[r²SCAN] In-Zn-O in the amorphous phase (In:Zn at. ratio 5:1), In atom (bonded to 5 O; 3.64 Å from the defect) at an O vacancy holding one H (charge -1; as H on metal; the missing O was bonded to 3 In; nearest metals In at 1.8 Å, In at 2.1 Å, In at 2.4 Å, In at 3.4 Å and In at 3.6 Å) (remark: such values missed their lab check, which had only other elements; a learned potential made the glass; it may ionize in a larger cell; metals trap two of the electrons, and in HSE06 such forms are almost never as stable as charge +1; the sign means little, as η is near 1): quadrupole coupling constant C_Q of ¹¹⁵In = -152 MHz, asymmetry ηQ of the quadrupole coupling tensor = 0.99
[LAK on r2SCAN geometries] In-Ga-O in the amorphous phase (In:Ga at. ratio 2:1), In atom (bonded to 6 O at 2.07 to 2.36 Å), pristine, quenched model 7 (remark: such values missed their lab check, which had only other elements; a learned potential made the glass): quadrupole coupling constant C_Q of ¹¹⁵In = 301 MHz